compound & case & functional & remark & result \\
\hline
amorphous In-Ga-Zn oxide (In:Ga:Zn = 5:1:6) & O atom (of those within 4 Å) whose 1s level changes most at an O vacancy (charge +2) & LAK with a full core hole on r2SCAN geometries & such values missed their lab check; a learned potential made the glass; some sites aren't minima in HSE06; some sites include a lasting rearrangement of the glass & onset of the O K-edge absorption (where the cross-section reaches 0.25 Mb, with 1 eV broadening, calibrated to ZnO's measured peak, mean over 16 sites) 531.17 eV; onset of the O K-edge absorption (where the cross-section reaches 0.25 Mb, with 1 eV broadening, calibrated to ZnO's measured peak, lowest of 16 sites) 530.26 eV; onset of the O K-edge absorption (where the cross-section reaches 0.25 Mb, with 1 eV broadening, calibrated to ZnO's measured peak, highest of 16 sites) 532.05 eV; scatter (1σ) of the onset of the O K-edge absorption (over 16 sites) 0.52 eV; centroid of the O K-edge absorption (over 528 to 548 eV, with 1 eV broadening, calibrated to ZnO's measured peak, mean over 16 sites) 538.29 eV; centroid of the O K-edge absorption (over 528 to 548 eV, with 1 eV broadening, calibrated to ZnO's measured peak, lowest of 16 sites) 537.71 eV \\
non-crystalline InGaZnO$_4$ & O atom (neighbours Zn at 2.02 Å (which has 4 O), Zn at 2.04 Å (4 O), In at 2.06 Å (5 O), In at 2.16 Å (6 O)), quenched structure 4, no defects, broadening of 1 eV, energy axis shifted so the ZnO peak matches experiment & r2SCAN with a full core hole & such values missed their lab check; a learned potential made the glass & onset of the O K-edge absorption (where the cross-section reaches 0.25 Mb) 531.85 eV; centroid of the O K-edge absorption (over 528 to 548 eV) 538.61 eV; peak energy of the O K-edge absorption (1st of 3 peaks) 535.1 eV; peak energy of the O K-edge absorption (2nd of 3 peaks) 538.0 eV; peak energy of the O K-edge absorption (3rd of 3 peaks) 539.8 eV \\
amorphous Ga2O3 & O atom (neighbours Ga at 1.77 Å (which has 4 O), Ga at 1.94 Å (3 O), Ga at 1.95 Å (6 O); 3.23 Å from the defect) at an O vacancy (charge 0; the missing O was bonded to 3 Ga; nearest metals Ga at 1.7 Å, Ga at 1.9 Å, Ga at 3.1 Å, Ga at 3.2 Å and Ga at 3.7 Å), 1 eV broadening, energy scale calibrated to ZnO's measured peak & r2SCAN with half a core hole & such values missed their lab check; a learned potential made the glass; includes a lasting rearrangement of the glass & onset of the O K-edge absorption (where the cross-section reaches 0.25 Mb) 532.83 eV; centroid of the O K-edge absorption (over 528 to 548 eV) 539.57 eV; peak energy of the O K-edge absorption (1st of 3 peaks) 535.2 eV; peak energy of the O K-edge absorption (2nd of 3 peaks) 538.7 eV; peak energy of the O K-edge absorption (3rd of 3 peaks) 545.6 eV \\
amorphous In2O3 & O atom (neighbours In at 2.15 Å (which has 5 O), In at 2.15 Å (5 O), In at 2.18 Å (5 O), In at 2.41 Å (5 O)), defect-free, quenched sample 2, 1 eV broadening, energy scale calibrated to ZnO's measured peak & r2SCAN with half a core hole & such values missed their lab check; a learned potential made the glass & onset of the O K-edge absorption (where the cross-section reaches 0.25 Mb) 531.08 eV; centroid of the O K-edge absorption (over 528 to 548 eV) 538.49 eV; peak energy of the O K-edge absorption (1st of 3 peaks) 532.9 eV; peak energy of the O K-edge absorption (2nd of 3 peaks) 538.5 eV; peak energy of the O K-edge absorption (3rd of 3 peaks) 544.6 eV \\
amorphous In-Ga oxide (In:Ga = 1:1) & O atom (neighbours In at 2.14 Å (which has 5 O), In at 2.19 Å (6 O), In at 2.23 Å (6 O), In at 2.26 Å (6 O); 2.36 Å from the defect) at an O vacancy (charge +2; the missing O was bonded to 2 In and 1 Ga; nearest metals In at 2.1 Å, Ga at 2.5 Å, In at 2.6 Å, In at 3.2 Å and In at 3.3 Å), 1 eV broadening, energy scale calibrated to ZnO's measured peak & r2SCAN with a full core hole & such values missed their lab check; a learned potential made the glass; includes a lasting rearrangement of the glass & onset of the O K-edge absorption (where the cross-section reaches 0.25 Mb) 531.52 eV; centroid of the O K-edge absorption (over 528 to 548 eV) 538.20 eV; peak energy of the O K-edge absorption (1st of 3 peaks) 533.6 eV; peak energy of the O K-edge absorption (2nd of 3 peaks) 537.8 eV; peak energy of the O K-edge absorption (3rd of 3 peaks) 539.6 eV \\
amorphous In-Ga-Zn-O (In:Ga:Zn = 1:1:4) & O atom (neighbours Ga at 1.82 Å (which has 4 O), Zn at 1.89 Å (4 O), Zn at 1.94 Å (4 O)), quenched structure 4, no defects, broadening of 1 eV, energy axis shifted so the ZnO peak matches experiment & LAK with a full core hole on r2SCAN geometries & such values missed their lab check; a learned potential made the glass & onset of the O K-edge absorption (where the cross-section reaches 0.25 Mb) 532.06 eV; centroid of the O K-edge absorption (over 528 to 548 eV) 538.73 eV; peak energy of the O K-edge absorption (1st of 2 peaks) 536.6 eV; peak energy of the O K-edge absorption (2nd of 2 peaks) 539.1 eV \\
amorphous In-Ga-Zn-O (In:Ga:Zn = 2:1:1) & O atom (neighbours In at 2.17 Å (which has 6 O), In at 2.18 Å (5 O), In at 2.19 Å (5 O), In at 2.24 Å (6 O)), quenched structure 3, no defects, broadening of 1 eV, energy axis shifted so the ZnO peak matches experiment & r2SCAN with half a core hole & such values missed their lab check; a learned potential made the glass & onset of the O K-edge absorption (where the cross-section reaches 0.25 Mb) 531.39 eV; centroid of the O K-edge absorption (over 528 to 548 eV) 538.46 eV; peak energy of the O K-edge absorption (1st of 3 peaks) 533.2 eV; peak energy of the O K-edge absorption (2nd of 3 peaks) 535.0 eV; peak energy of the O K-edge absorption (3rd of 3 peaks) 539.1 eV \\
amorphous In-Ga oxide (In:Ga = 3:1) & O atom (neighbours In at 2.13 Å (which has 5 O), In at 2.16 Å (6 O), In at 2.22 Å (5 O), In at 2.31 Å (6 O)), defect-free, quenched sample 3, 1 eV broadening, energy scale calibrated to ZnO's measured peak & r2SCAN with a full core hole & such values missed their lab check; a learned potential made the glass & onset of the O K-edge absorption (where the cross-section reaches 0.25 Mb) 531.68 eV; centroid of the O K-edge absorption (over 528 to 548 eV) 538.18 eV; peak energy of the O K-edge absorption (1st of 4 peaks) 533.3 eV; peak energy of the O K-edge absorption (2nd of 4 peaks) 536.0 eV; peak energy of the O K-edge absorption (3rd of 4 peaks) 539.1 eV; peak energy of the O K-edge absorption (4th of 4 peaks) 546.2 eV \\
amorphous In-Ga-Zn oxide (In:Ga:Zn = 1:3:6) & O atom (neighbours Zn at 2.01 Å (which has 4 O), Ga at 2.06 Å (5 O), Zn at 2.16 Å (5 O), In at 2.21 Å (6 O)), defect-free, quenched sample 4, 1 eV broadening, energy scale calibrated to ZnO's measured peak & LAK with a full core hole on r2SCAN geometries & such values missed their lab check; a learned potential made the glass & onset of the O K-edge absorption (where the cross-section reaches 0.25 Mb) 532.03 eV; centroid of the O K-edge absorption (over 528 to 548 eV) 538.21 eV; peak energy of the O K-edge absorption (1st of 3 peaks) 533.8 eV; peak energy of the O K-edge absorption (2nd of 3 peaks) 536.6 eV; peak energy of the O K-edge absorption (3rd of 3 peaks) 540.1 eV \\
amorphous In-Ga-Zn-O (In:Ga:Zn = 1:1:2) & O atom (of those within 4 Å) whose 1s level changes most at an O vacancy (charge 0) & r2SCAN with a full core hole & such values missed their lab check; a learned potential made the glass; some sites may ionize in a larger cell; some sites aren't minima in HSE06; some sites include a lasting rearrangement of the glass & onset of the O K-edge absorption (where the cross-section reaches 0.25 Mb, with 1 eV broadening, calibrated to ZnO's measured peak, mean over 16 sites) 531.87 eV; onset of the O K-edge absorption (where the cross-section reaches 0.25 Mb, with 1 eV broadening, calibrated to ZnO's measured peak, lowest of 16 sites) 530.80 eV; onset of the O K-edge absorption (where the cross-section reaches 0.25 Mb, with 1 eV broadening, calibrated to ZnO's measured peak, highest of 16 sites) 532.63 eV; scatter (1σ) of the onset of the O K-edge absorption (over 16 sites) 0.47 eV; centroid of the O K-edge absorption (over 528 to 548 eV, with 1 eV broadening, calibrated to ZnO's measured peak, mean over 16 sites) 538.46 eV; centroid of the O K-edge absorption (over 528 to 548 eV, with 1 eV broadening, calibrated to ZnO's measured peak, lowest of 16 sites) 538.15 eV \\
amorphous In-Ga-Zn-O (In:Ga:Zn = 1:3:2) & O atom (neighbours Ga at 1.82 Å (which has 4 O), Zn at 1.97 Å (4 O), In at 2.09 Å (5 O)), quenched structure 2, no defects, broadening of 1 eV, energy axis shifted so the ZnO peak matches experiment & LAK with a full core hole on r2SCAN geometries & such values missed their lab check; a learned potential made the glass & onset of the O K-edge absorption (where the cross-section reaches 0.25 Mb) 531.94 eV; centroid of the O K-edge absorption (over 528 to 548 eV) 538.68 eV; peak energy of the O K-edge absorption (1st of 3 peaks) 536.0 eV; peak energy of the O K-edge absorption (2nd of 3 peaks) 538.2 eV; peak energy of the O K-edge absorption (3rd of 3 peaks) 545.8 eV \\
indium zinc oxide (amorphous, 1 In per 3 Zn) & O atom (neighbours Zn at 1.88 Å (which has 4 O), Zn at 2.02 Å (5 O), Zn at 2.06 Å (4 O), In at 2.32 Å (4 O); 3.4 Å from the defect) at an O vacancy (charge 0; the missing O was bonded to 1 In and 3 Zn; nearest metals Zn at 1.7 Å, In at 1.9 Å, Zn at 1.9 Å, Zn at 2.2 Å and Zn at 3.0 Å), 1 eV smearing, energy calibration from the experimental ZnO peak position & r2SCAN with a full core hole & such values missed their lab check; a learned potential made the glass; it may ionize in a larger cell & onset of the O K-edge absorption (where the cross-section reaches 0.25 Mb) 531.32 eV; centroid of the O K-edge absorption (over 528 to 548 eV) 538.51 eV; peak energy of the O K-edge absorption (1st of 4 peaks) 533.3 eV; peak energy of the O K-edge absorption (2nd of 4 peaks) 536.2 eV; peak energy of the O K-edge absorption (3rd of 4 peaks) 538.5 eV; peak energy of the O K-edge absorption (4th of 4 peaks) 540.7 eV \\
amorphous In-Ga-Zn oxide (In:Ga:Zn = 5:1:3) & O atom (neighbours In at 2.06 Å (which has 6 O), In at 2.07 Å (5 O), In at 2.08 Å (5 O)), defect-free, quenched sample 3, 1 eV broadening, energy scale calibrated to ZnO's measured peak & LAK with a full core hole on r2SCAN geometries & such values missed their lab check; a learned potential made the glass & onset of the O K-edge absorption (where the cross-section reaches 0.25 Mb) 531.57 eV; centroid of the O K-edge absorption (over 528 to 548 eV) 538.12 eV; peak energy of the O K-edge absorption (1st of 4 peaks) 533.2 eV; peak energy of the O K-edge absorption (2nd of 4 peaks) 535.3 eV; peak energy of the O K-edge absorption (3rd of 4 peaks) 537.0 eV; peak energy of the O K-edge absorption (4th of 4 peaks) 539.8 eV \\
amorphous In-Ga-Zn-O (In:Ga:Zn = 2:1:2) & O atom (neighbours Ga at 1.80 Å (which has 4 O), Zn at 1.91 Å (4 O), Zn at 1.94 Å (4 O); 3.54 Å from the defect) at an O vacancy (charge +2; the missing O was bonded to 1 In and 3 Zn; nearest metals Zn at 1.8 Å, Zn at 2.7 Å, In at 3.1 Å, Zn at 3.5 Å and Ga at 3.6 Å), 1 eV smearing, energy calibration from the experimental ZnO peak position & LAK with a full core hole on r2SCAN geometries & such values missed their lab check; a learned potential made the glass; includes a lasting rearrangement of the glass & onset of the O K-edge absorption (where the cross-section reaches 0.25 Mb) 531.93 eV; centroid of the O K-edge absorption (over 528 to 548 eV) 538.59 eV; peak energy of the O K-edge absorption (1st of 3 peaks) 534.7 eV; peak energy of the O K-edge absorption (2nd of 3 peaks) 535.9 eV; peak energy of the O K-edge absorption (3rd of 3 peaks) 542.1 eV \\
indium zinc oxide (amorphous, 1 In per 1 Zn) & O atom (neighbours Zn at 1.96 Å (which has 4 O), In at 2.03 Å (5 O), In at 2.13 Å (5 O); 2.53 Å from the defect) at an O vacancy (charge +2; the missing O was bonded to 4 In; nearest metals In at 2.1 Å, In at 2.3 Å, In at 2.6 Å, In at 2.7 Å and Zn at 3.0 Å), 1 eV smearing, energy calibration from the experimental ZnO peak position & LAK with a full core hole on r2SCAN geometries & such values missed their lab check; a learned potential made the glass; includes a lasting rearrangement of the glass & onset of the O K-edge absorption (where the cross-section reaches 0.25 Mb) 530.72 eV; centroid of the O K-edge absorption (over 528 to 548 eV) 538.24 eV; peak energy of the O K-edge absorption (1st of 2 peaks) 536.3 eV; peak energy of the O K-edge absorption (2nd of 2 peaks) 539.9 eV \\
amorphous In-Ga-Zn oxide (In:Ga:Zn = 3:1:1) & O atom (neighbours In at 2.03 Å (which has 4 O), In at 2.11 Å (6 O), In at 2.11 Å (6 O)), defect-free, quenched sample 3, 1 eV broadening, energy scale calibrated to ZnO's measured peak & r2SCAN with a full core hole & such values missed their lab check; a learned potential made the glass & onset of the O K-edge absorption (where the cross-section reaches 0.25 Mb) 531.24 eV; centroid of the O K-edge absorption (over 528 to 548 eV) 538.16 eV; peak energy of the O K-edge absorption (1st of 3 peaks) 533.0 eV; peak energy of the O K-edge absorption (2nd of 3 peaks) 535.4 eV; peak energy of the O K-edge absorption (3rd of 3 peaks) 537.6 eV \\